Simulation summary

Q: What does rev-vdW-DF2//r2SCAN+rVV10 give for the reaction MoOF3* + H2 → MoHOF2* + HF on wurtzite CoO(0001) with 5.7 bridging OH per nm² (a model of cobalt's native oxide), carrying the product of MoOF4 → MoOF3* + F* (surface cell area 1.40 nm²) (remark: not checked against measurements; a lower path may exist; a spin crossing wasn't calculated; the precursor's own reaction is doubtful; the products lie above the transition state; the saddle covers only part of the step; this method nearly closes the oxide's gap)?
A: The E_a from the adsorbed state is 1.06 eV and the apparent barrier (transition state vs. separated reactants) is 0.97 eV.

Q: What does transition-state theory on r2SCAN+rVV10 give for the reaction MoO2Cl2 → MoO2Cl* + Cl* at a full inhibitor layer of (dimethylamino)trimethylsilane (bound by SiMe3(NMe2) → SiC5H14N* + ½ H2; 2.2 per nm²), less one molecule per cell, on bare Ru(10-10) (0.92 nm² cell, gas at 10 Pa) (remark: not checked against measurements; its electronic state is in doubt; r2SCAN+rVV10's magnetism here may be an artefact; the product can fall back, so it assumes a further step that takes 1 s; with estimated vibrations)?
A: The log10(net TOF / s⁻¹) at 250 °C, without competing reactions is 4.1, the log10(net TOF / s⁻¹) at 400 °C, without competing reactions is 3.6 and the log10(net TOF / s⁻¹) at 550 °C, without competing reactions is 3.0.